crystal  symmetry  system  theory  remark  E_surf [J/m^2]
CuInSn  F-43m  (110) surface, 17.8 Å film  GAM  doubtful: it includes the strain energy of another functional's geometry  0.37
ZrPbO4  I41md  (110) surface, 7.4 Å film  r²SCAN  -  1.16
PbSnSe2  No. 65  (0 0 1) surface, 15.1 Å thick film  HSE  doubtful: it includes the strain energy of another functional's geometry  0.17
stannite-type Cu2HgGeS4  -  (1 0 0) surface, 5.5 Å thick film  r²SCAN  -  0.63
KNaCdSnS4  No. 82  (1 0 0) surface, 13.9 Å thick film  PET-OMat-S+D3(BJ) (machine-learned potential)  -  0.42
ZrAuIn  No. 186  (11-20) surface, 6.9 Å thick film  HSE  doubtful: it includes the strain energy of another functional's geometry  1.65
R-niobium pentoxide  -  (0 1 0) surface, 7.6 Å thick film  r2SCAN+D3(BJ)  doubtful: it includes the strain energy of another functional's geometry  0.89
TiPo  No. 194  (10-10) surface, 12.9 Å thick film  MS1  doubtful: it includes the strain energy of another functional's geometry  0.10
NbRu3  No. 194  (0001) surface, 8.7 Å thick film  rMS-RPBEl  doubtful: it includes the strain energy of another functional's geometry  2.26
Ir2Rh  No. 71  (0 0 1) surface, 4.0 Å thick film  HISS  doubtful: it includes the strain energy of another functional's geometry  3.41
Ti3NbFe2  No. 123  (1 1 0) surface, 4.1 Å thick film  GGA-PBEsol  -  2.31
Ti2RhN  No. 166  (11-20) surface, 7.3 Å thick film  MACE-MPA-0 (machine-learned potential)  -  2.23
HfZr3Sb2P2  No. 156  (11-20) surface, 9.5 Å thick film  GGA-PBEsol  -  1.77
LuAuIn  No. 189  (10-10) surface, 6.7 Å thick film  r²SCAN  -  1.38
CaAlSi  No. 109  (1 1 0) surface, 13.4 Å thick film  r²SCAN  -  0.94
Ti6C3O2  No. 12  (1 1 0) surface, 4.3 Å thick film  GGA-PBEsol  -  2.89
CaAu2In2  No. 139  (1 0 0) surface, 6.5 Å thick film  GGA-PBEsol  -  0.80
HfZrBi  No. 107  (1 1 0) surface, 5.3 Å thick film  HSE  doubtful: it includes the strain energy of another functional's geometry  1.07
BaNbRhAs2  No. 119  (1 0 0) surface, 6.1 Å thick film  GGA-PBEsol  -  1.36
MnCo8  No. 139  (0 0 1) surface, 3.5 Å thick film  PET-OMat-S (machine-learned potential)  -  2.48
BeCd2O3  No. 36  (1 1 0) surface, 15.0 Å thick film  r²SCAN  -  1.92
CsCdAs  P4/nmm  (100) surface, 11.5 Å film  LDA  doubtful: it includes the strain energy of another functional's geometry  0.54
YTaIr2Sb2  Pmn21  (100) surface, 11.2 Å film  SCAN+rVV10  doubtful: it includes the strain energy of another functional's geometry  1.93
La3Cu  P4/mmm  (110) surface, 10.3 Å film  optB88-vdW  doubtful: it includes the strain energy of another functional's geometry  0.86